HISS gives an N dangling bond (backed by two Al and one Ga) with Se in place of the N near the interface of SiO2 on the polar faces of Al0.25Ga0.75N (1.0 Å into the Al0.25Ga0.75N from interface 2, the N face, (000-1), of Al0.25Ga0.75N against SiO2) (remark: one site in one model; includes a wider rearrangement of the stack; its depth differs with its charge; the same calculation in HSE06 missed its lab check) a thermodynamic charge transition level ε(+2/0) referenced to the Al0.25Ga0.75N valence band maximum of 0.71 eV.

HISS gives an N vacancy near the Si3N4/polar-Al0.25Ga0.75N interfaces (1.2 Å deep in a-Si3N4 beyond interface no. 1 (metal-polar Al0.25Ga0.75N(0001))) (remark: one site in one model; the same calculation in HSE06 missed its lab check) a thermodynamic charge transition level ε(+3/+1) referenced to the Al0.25Ga0.75N valence band maximum of 1.45 eV, a thermodynamic charge transition level ε(+1/0) referenced to the Al0.25Ga0.75N valence band maximum of 3.39 eV and a thermodynamic charge transition level ε(0/-1) referenced to the Al0.25Ga0.75N valence band maximum of 3.63 eV.